tetragonal strontium beryllium arsenide SrBe2As2 (I4/mmm, no. 139) was studied in BEEF-vdW, where its formation energy equals -0.57 eV atom⁻¹.

Within r²SCAN, MgCN2 (I-42d) is found to have a formation energy of -0.69 eV atom⁻¹. In the lab, MgCN2 (R-3m) shows a formation enthalpy of -61 kcal/mol, or -0.661 eV/atom (298 K).

Within r2SCAN+SOC, orthorhombic Ir3Ga intermetallic (Cmmm, no. 65) is found to have a formation energy of -0.16 eV atom⁻¹.

Within GGA-PBEsol, CdSnPAs (I212121) is found to have a formation energy of -0.08 eV atom⁻¹.

trigonal lead mercury sulfide Pb5HgS6 (P-3m1, no. 164) was studied in r²SCAN, where its formation energy equals -0.58 eV atom⁻¹.

Within r2SCAN+D4, tetragonal Cs5AuSOSe (P4mm, no. 99) is found to have a formation energy of -1.12 eV atom⁻¹.

Within MACE-MPA-0 (machine-learned potential), Mg2GeSiP4 (I-4) is found to have a formation energy of -0.39 eV atom⁻¹.

KLiAgVTe4 (I-4) was studied in PET-MAD-S 1.6+D3(BJ) (machine-learned potential), where its formation energy equals -0.57 eV atom⁻¹.

Within r²SCAN, cubic tin titanium fluoride SnTiF6 (Fm-3m, no. 225) is found to have a formation energy of -3.18 eV atom⁻¹.

Within HSE, cubic NiAgGaAl intermetallic (F-43m, no. 216) (remark: doubtful: it includes the strain energy of another functional's geometry) is found to have a formation energy of -0.18 eV atom⁻¹.

Within r²SCAN, orthorhombic NbCo5 intermetallic (Cmmm, no. 65) is found to have a formation energy of 0.01 eV atom⁻¹.

trigonal MgZn3SSe3 (P3m1, no. 156) was studied in r²SCAN, where its formation energy equals -1.01 eV atom⁻¹.